antifluorite disodium sulfide (+1.5% biaxial strain in the (110) plane) was studied in MACE-MPA-0 (machine-learned potential), where its strain energy E<sub>s</sub> equals 2.131 meV atom⁻¹ and its average of the two in-plane principal stresses (tension taken as positive) equals 0.934 GPa.

Within PBEsol, rock salt lead(II) selenide (+3.6% uniaxial strain along [001], other dimensions held) is found to have a strain energy E<sub>s</sub> of 13.45 meV atom⁻¹ and a tension-positive uniaxial stress of 3.933 GPa.